Calculated properties

formula	space group	method	result
Ru2CoNiAl4	P4mm	MACE-MPA-0 (machine-learned potential)	elastic constant C44 112.2 GPa; Poisson's ratio (Hill average) 0.257; longitudinal speed of sound in a polycrystal 6.834 km/s; transverse speed of sound in a polycrystal 3.911 km/s; elastic Debye temperature 553.7 K
Ga4Al3P2As5	R3m	PET-OMAD-S (machine-learned potential)	elastic constant C44 33.46 GPa; Poisson's ratio (Hill average) 0.266; Vickers hardness (empirical estimate) 5.791 GPa; longitudinal speed of sound in a polycrystal 5.298 km/s; transverse speed of sound in a polycrystal 2.992 km/s; elastic Debye temperature 353.3 K